{"formula": "KLi3TiSe4", "sg": "R3m", "case": "temperature: 600, doping: 21", "xc": "r2SCAN's bands with HSE06's correction to the gap (with spin-orbit coupling)", "calculated E_g with SOC (negative values indicate band overlap) [eV]": 3.28}